Simulation summary

compound; symmetry; method; shear modulus of elasticity [GPa]; E-modulus [GPa]
chalcopyrite MgSnAs₂; -; DFT (LDA); 23; 59
CaZnTi₂O₆; R3, #146; DFT-r2SCAN; 64; 168
HgCd4Te5; I-4; r2SCAN+rVV10; 14; 37
FeTi₂O₂(PO₄)₂; P2₁/c, #14; r2SCAN+U; 47; 122